formula	symmetry	method	remark	result
LaBiO₃	No. 161	a fit to the RPA's screening (on r²SCAN's bands)	-	inverse range of the screening 1.32 Å⁻¹
CaGd₂Te₄	No. 10	HSE06 hybrid DFT	-	calculated band gap 1.29 eV
MoP2O7	C2	r²SCAN+U	-	density 3.71 g/cm³; energy above competing phases 20 meV/atom
normal spinel ZnV₂O₄	-	r2SCAN meta-GGA	the magnetic order is undecided	net magnetic moment 0.00 μB per atom
Tl5As	C2/m	r2SCAN meta-GGA	-	net magnetic moment 0.00 μB per atom
Cd₂ZrO₄	No. 95	r2SCAN meta-GGA	-	lattice thermal conductivity along a at 300 K by the Boltzmann equation in r2SCAN 5.13 W/(m K); lattice thermal conductivity along b at 300 K by the Boltzmann equation in r2SCAN 5.13 W/(m K); lattice thermal conductivity along c at 300 K by the Boltzmann equation in r2SCAN 5.57 W/(m K); free path beyond which half of the heat is carried at 300 K by the Boltzmann equation in r2SCAN 117.7 nm; mean lattice thermal conductivity with one isotope of each element at 300 K by the Boltzmann equation in r2SCAN 5.32 W/(m K); share of the heat-carrying phonons' scattering that is by four-phonon collisions at 300 K by the Boltzmann equation in r2SCAN 6.4 %
AgZn2AlS4	I-4	r2SCAN meta-GGA	-	density 4.01 g/cm³; cohesive energy 3.58 eV/atom
Pd₂AgAu	No. 160	r2SCAN meta-GGA	-	formation energy -0.05 eV per atom